Computed values

At the PET-OMat-S (machine-learned potential) level, lithium incorporated on the gold sublattice (Li_Au) in Sn₄Cu₃Au (C2/m) (substituted fraction x = 1/4) shows a substitution energy E_sub of 0.27 eV.
At the DFT (r2SCAN) level, tin incorporated on the aluminum sublattice (Sn_Al) (next to 8 Al, 3 Nb and 1 Ta) in ordered Ta₀.₅Nb₀.₅Al₃ (C2/m) (substituted fraction x = 1/18) (remark: doubtful: it includes the strain energy of another functional's geometry) shows a substitution energy E_sub of 1.31 eV.
According to MACE-MPA-0 (machine-learned potential), Pb substituting for In (site 2 of 2) in In2GaAl2N5 (R3m) (1 in 6) has a substitution energy E_sub of 1.60 eV.
According to DFT (LDA), boron incorporated on the nitrogen sublattice (B_N) in V₃GeN (Cmcm) (substituted fraction x = 1/6) (remark: doubtful: it includes the strain energy of another functional's geometry) has a substitution energy E_sub of 2.73 eV.
According to vdW-DF-C09, hafnium incorporated on the niobium sublattice (Hf_Nb) in MoNbB₄ (P6/mmm) (substituted fraction x = 1/4) (remark: doubtful: it includes the strain energy of another functional's geometry) has a substitution energy E_sub of -0.91 eV.
According to PET-MAD-S 1.6 (machine-learned potential), indium incorporated on the tin sublattice (In_Sn) (site 1 of 2) in Sn₂Ag₃Li₃ (Pmm2) (substituted fraction x = 1/8) has a substitution energy E_sub of 0.13 eV.
At the DFT-PBEsol level, Zn substituting for Cd in CdPbSSe (R3m) (1 in 7) shows a substitution energy E_sub of 0.25 eV.
At the PET-OMat-S (machine-learned potential) level, magnesium incorporated on the gallium sublattice (Mg_Ga) (next to 1 As and 3 Sb) in AlGa₂As₂Sb (P3m1) (substituted fraction x = 1/8) shows a substitution energy E_sub of 0.38 eV.
According to DFT-PBEsol, silicon incorporated on the indium sublattice (Si_In) in ordered Al₀.₅In₀.₅ (R3̄m) (substituted fraction x = 1/16) (remark: doubtful: it includes the strain energy of another functional's geometry) has a substitution energy E_sub of 0.41 eV.
At the DFT-PBEsol level, As substituting for Bi in K3BiO3 (P213) (1 in 4) shows a substitution energy E_sub of -1.31 eV.
According to PET-MAD-S 1.6 (machine-learned potential), zirconium incorporated on the scandium sublattice (Zr_Sc) (site 1 of 2) in ordered Sc₀.₆In₀.₄N (C2/m) (substituted fraction x = 1/9) has a substitution energy E_sub of 0.17 eV.
According to DFT-PBEsol, platinum incorporated on the cobalt sublattice (Pt_Co) in fluorite-type cobalt disilicide (Fm3̄m) (substituted fraction x = 1/8) (remark: doubtful: it includes the strain energy of another functional's geometry) has a substitution energy E_sub of 0.21 eV.
At the DFT (r2SCAN) level, B substituting for Si (site 1 of 3) in GeSi3 (P-6m2) (1 in 24) shows a substitution energy E_sub of 0.91 eV.
According to DFT (r2SCAN), tin incorporated on the silicon sublattice (Sn_Si) in Tc₂ThSi₂ (I4/mmm) (1 in every 10, with +1.6% equibiaxial strain parallel to (001) in the ordered crystal's frame) has a substitution energy E_sub of 1.75 eV.
At the SevenNet-0 (machine-learned potential) level, iodine incorporated on the sulfur sublattice (I_S) (3-fold site) in a sheet of ordered Bi₂S₁.₅Te₁.₅ (substituted fraction x = 1/6) shows a substitution energy E_sub of -0.59 eV.
At the PBE+D3(BJ) level, phosphorus incorporated on the sulfur sublattice (P_S) in Ga₂In₂SSe₃ (P3m1) (substituted fraction x = 1/4) shows a substitution energy E_sub of 1.49 eV.
According to r²SCAN+rVV10, carbon incorporated on the nitrogen sublattice (C_N) (next to 1 Ga and 5 Sc) in Ga₂InSc₃N₆ (Cm) (substituted fraction x = 1/12) has a substitution energy E_sub of 4.12 eV.
At the revPBE level, gallium incorporated on the palladium sublattice (Ga_Pd) in PdCdLi₂ (Fm3̄m) (substituted fraction x = 1/8) (remark: doubtful: it includes the strain energy of another functional's geometry) shows a substitution energy E_sub of 0.54 eV.
At the DFT (LDA) level, tellurium incorporated on the iodine sublattice (Te_I) (site 1 of 2) in beta-bismuth monoiodide (C2/m) (substituted fraction x = 1/12) (remark: doubtful: it includes the strain energy of another functional's geometry) shows a substitution energy E_sub of 1.14 eV.
At the PET-OMAD-S+D3(BJ) (machine-learned potential) level, indium incorporated on the aluminum sublattice (In_Al) in cubic aluminium phosphide (substituted fraction x = 1/16) shows a substitution energy E_sub of 0.77 eV.
According to DFT (r2SCAN), B substituting for Si in beta-MoSi2 (P6222) (1 in 18) has a substitution energy E_sub of 1.26 eV.
At the DFT-PBE level, nitrogen incorporated on the carbon sublattice (N_C) (site 1 of 2) in Si₂CGe (P3m1) (substituted fraction x = 1/8) shows a substitution energy E_sub of 0.02 eV.
At the DFT (r2SCAN) level, boron incorporated on the carbon sublattice (B_C) (site 1 of 2) in Ta₂HfC₃ (Immm) (in-plane biaxial strain of -1.5%, (001) orientation (pseudocubic {110}), 1-in-15 substitution) shows a substitution energy E_sub of 0.55 eV.
According to PBE+D3(BJ), P substituting for Se (site 3 of 3) in Hf2Se3Te (P3m1) (1 in 12) has a substitution energy E_sub of 1.65 eV.